* Si44O66 model of amorphous SiOₓ with x = 1.5, one N2 molecule, at one cell's bottleneck, in a ring of 6 Si and 6 O atoms, centred 2.18 Å from the nearest atom of the undisturbed glass, closest contact N to O 2.58 Å, at the transition state: r2SCAN+rVV10 (remark: the glass is a bond-switching model) highest harmonic vibrational wavenumber of the guest in the rigid glass 2490 cm^-1, 2nd highest guest harmonic frequency in the frozen-host approximation 280 cm^-1, 3rd highest harmonic frequency from the guest-only partial Hessian 260 cm^-1, 4th largest harmonic wavenumber of the guest species with the host immobilized 230 cm^-1, 5th largest harmonic wavenumber of the guest species with the host immobilized 210 cm^-1
* β-Si3N4(0001) surface with 6.0 Cl atoms and 6.0 NH groups per nm², etch step (*N)2(*NH)SiCl + HF(g) + NH3(g) → (*N)2SiClF + *NH2 + NH3(g) (HF breaking the Si-N back bond (to *NH), with NH3 as the proton's relay), 1.50 nm² cell: r2SCAN+rVV10 (remark: one edge is a state of the slab's back) energy of the highest occupied state of the initial slab, referenced to vacuum -6.42 eV, lowest unoccupied orbital energy of the initial slab on the absolute vacuum scale -1.85 eV